Computed values

* Fm-3m MgO(100) on Fm-3m CaTe(100): r2SCAN+rVV10 work of separation per unit area 0.407 J m-2, minimum distance across the interface d_min 2.43 angstrom, interface dipole -0.808 eV
* NaCl(100)/AlInP2(100) [zincblende (110)] junction, coincidence cell 2: r2SCAN+rVV10 work of separation per unit area 0.407 J m-2, minimum distance across the interface d_min 2.38 angstrom, interface dipole -1.73 eV